With HSE, we obtain for tetragonal KHf2N3 (I4/mmm) an E_form of -1.4 eV per atom.
Calculations on trigonal BaLaCd2Ge2 (P-3m1) with r²SCAN yield an E_form of -0.6 eV per atom.
Calculations on tetragonal thulium oxyiodide (P4/nmm) with vdW-DF-cx yield an E_form of -2.9 eV per atom.
With HSE06+D3, we obtain for SbSBr (C2/m) an E_form of -0.5 eV per atom.
Calculations on TbNiAl (P-62m) with r²SCAN yield an E_form of -0.6 eV per atom.
With r2SCAN+rVV10, we obtain for Na2AlBS4 (C2/c) an E_form of -1.1 eV per atom.
With r2SCAN+rVV10, we obtain for orthorhombic KCu2S2 (Pnma) an E_form of -0.7 eV per atom.
With rev-vdW-DF2, we obtain for orthorhombic hydrocyanic acid (Imm2) an E_form of 0.3 eV per atom.
With HSE, we obtain for KSbS2 (C2/c) an E_form of -0.8 eV per atom.
Calculations on orthorhombic La3GaO6 (Cmc21) with HSE yield an E_form of -3.2 eV per atom.
Calculations on monoclinic Bi2HgO4 (C2/m) with r2SCAN+rVV10 yield an E_form of -1.1 eV per atom.
With GGA-PBE, we obtain for trigonal KAuGeH (P3m1) an E_form of -0.2 eV per atom.